DFT results

Formula  Symmetry  System  Theory  Conduction-band effective mass [m_0]
ScSI  Pmmn  -  r2SCAN+D4  1.96
Ac₂PtO₂  I4/mmm  -  DFT (r2SCAN)  0.50
K2PtCl6-type thallium hexachlorozirconate  -  -  DFT (r2SCAN)  2.32
MgGa2GeO6  R3  -  DFT (r2SCAN)  0.30
HgCd(CO₃)₂  P2  -  DFT (r2SCAN)  0.57
ZrSeS₂  Pm  carriers: electrons  HSE06 with spin-orbit coupling where it matters  0.28
In₂IBr  Amm2  -  r2SCAN+rVV10  0.25
SrMg2P2  P-3m1  -  DFT (r2SCAN)  0.41
Ca₂CdP₂  Cmc2₁  -  r2SCAN, without spin-orbit coupling  0.46
RbMn₂AuAs₂  I4/mmm  -  r2SCAN+rVV10  0.32
Na₃La₃Sn₂Se₈  R3m  -  DFT (r2SCAN)  0.37
NaAgSe  Pca2₁  -  DFT (r2SCAN)  0.21
LiBaSb  Pnma  -  r2SCAN+rVV10  0.50
Ba₃N₂H₄  R3̄m  -  r2SCAN+rVV10  0.99
LuCd₂InS₄  P3̄m1  -  DFT (r2SCAN)  0.22
CaGa₂GeO₆  P2₁/c  -  DFT (r2SCAN)  0.35
NaGeP  P6₃mc  -  DFT (PBE)  0.28
scandium oxyiodide  P4/nmm  -  r2SCAN+rVV10  2.18
SbAsO₄  P2₁/m  -  DFT (r2SCAN)  0.94
LiSi₆S  R3̄m  -  r2SCAN+rVV10, without spin-orbit coupling  0.36
Ca₂Sn₂S₃I₂  P3̄m1  -  DFT (r2SCAN)  0.45
BaMnAsF  P4/nmm  -  r2SCAN+rVV10  2.79
ScGeTe₃  R3̄  -  DFT (r2SCAN)  0.76
Tl₂ZnSe₂S₂  C2  -  DFT (r2SCAN)  0.11